Calculated properties

1. Al5W (P6322), randomly placed Al vacancies, 6.2 per 100 lattice sites, or 8% of the Al sites: GGA-PBEsol (remark: many defects may have changed form on relaxing) shortest distance from W to the nearest W 4.37 Å, shortest distance from W to the nearest Al 2.57 Å, shortest distance from Al to the nearest Al 2.60 Å